With transition-state theory on r2SCAN+rVV10, we obtain for the reaction Si3H8(g) + H* → SiH3* + Si2H6(g) (exchange with a surface group; the molecule's Si atom gives one of its own H atoms to the leaving group, and takes the surface's) at a surface Si atom on Si(001)-2x1:H (in-plane supercell area 2.36 nm²) (remark: not checked against measurements) a lg(k/s⁻¹), adsorbed state → TS, at 800 °C of 4.0 and a lg(k/s⁻¹), adsorbed state → TS, at 1000 °C of 5.4.